Simulation summary

m-zirconium(IV) oxide, pair made of a Ga atom occupying a Zr lattice site and an O monovacancy, defect charge -3, O site with CN = 3, host d(O–Zr) = 2.05–2.16 Å / DFT-r2SCAN (remark: such values missed their lab check) / initial-state shift in O 1s core-electron binding energy (ΔCEBE) from its perfect-crystal value, for a single atom 2.1 Å from the defect center: -0.37 eV / initial-state shift in O 1s core-electron binding energy (ΔCEBE) from its perfect-crystal value, for a single atom 2.4 Å from the defect center: -0.75 eV / initial-state shift in O 1s core-electron binding energy (ΔCEBE) from its perfect-crystal value, for a single atom 2.5 Å from the defect center: -0.85 eV / initial-state shift in O 1s core-electron binding energy (ΔCEBE) from its perfect-crystal value, for a single atom 2.8 Å from the defect center: -0.90 eV / initial-state shift in O 1s core-electron binding energy (ΔCEBE) from its perfect-crystal value, for a single atom 3.1 Å from the defect center: -0.39 eV / initial-state shift in O 1s core-electron binding energy (ΔCEBE) from its perfect-crystal value, for a single atom 3.2 Å from the defect center: -0.39 eV
monoclinic hafnium(IV) oxide (No. 14), pair made of a C atom occupying an O lattice site and a S atom occupying an O lattice site, defect charge +2, O site with CN = 3, host d(O–Hf) = 2.04–2.14 Å / DFT-r2SCAN (remark: such values missed their lab check) / initial-state shift in O 1s core-electron binding energy (ΔCEBE) from its perfect-crystal value, for a single atom 3.4 Å from the defect center: 0.83 eV / initial-state shift in O 1s core-electron binding energy (ΔCEBE) from its perfect-crystal value, for a single atom 3.6 Å from the defect center: 0.51 eV / initial-state shift in O 1s core-electron binding energy (ΔCEBE) from its perfect-crystal value, for a single atom 4.2 Å from the defect center: 0.35 eV / initial-state shift in O 1s core-electron binding energy (ΔCEBE) from its perfect-crystal value, for a single atom 5.0 Å from the defect center: 0.64 eV
cubic scandium sesquioxide (No. 206), pair made of a F atom occupying an O lattice site and an O monovacancy, in the q = -3 charge state / DFT-r2SCAN (remark: such values missed their lab check) / initial-state shift in O 1s core-electron binding energy (ΔCEBE) from its perfect-crystal value, for a single atom 2.0 Å from the defect center: -0.43 eV / initial-state shift in O 1s core-electron binding energy (ΔCEBE) from its perfect-crystal value, for a single atom 3.0 Å from the defect center: -0.62 eV / initial-state shift in O 1s core-electron binding energy (ΔCEBE) from its perfect-crystal value, for a single atom 3.2 Å from the defect center: -0.30 eV / initial-state O 1s BE shift vs. pristine bulk (one atom at 3.3 Å from the defect center, lower-valued of 2 distinct environments there): -0.40 eV / initial-state chemical shift of the oxygen 1s binding energy, referenced to the perfect lattice, for the atom with the higher value of 2 distinct kinds lying 3.3 Å from the centre of the defect: -0.34 eV / initial-state shift in O 1s core-electron binding energy (ΔCEBE) from its perfect-crystal value, for a single atom 3.8 Å from the defect center: -0.48 eV
rhombohedral LaAlO3 (R-3c), F on O's site next to interstitial H, charge 0 / DFT-r2SCAN (remark: such values missed their lab check) / initial-state shift in O 1s core-electron binding energy (ΔCEBE) from its perfect-crystal value, for a single atom 2.5 Å from the defect center: 0.14 eV / initial-state O 1s BE shift vs. pristine bulk (one atom at 2.6 Å from the defect center, lower-valued of 2 distinct environments there): 0.03 eV / initial-state chemical shift of the oxygen 1s binding energy, referenced to the perfect lattice, for the atom with the higher value of 2 distinct kinds lying 2.6 Å from the centre of the defect: 0.14 eV / initial-state shift in O 1s core-electron binding energy (ΔCEBE) from its perfect-crystal value, for a single atom 2.7 Å from the defect center: 0.01 eV / initial-state shift in O 1s core-electron binding energy (ΔCEBE) from its perfect-crystal value, for a single atom 2.8 Å from the defect center: -0.17 eV / initial-state O 1s BE shift vs. pristine bulk (one atom at 2.9 Å from the defect center, lower-valued of 2 distinct environments there): -0.33 eV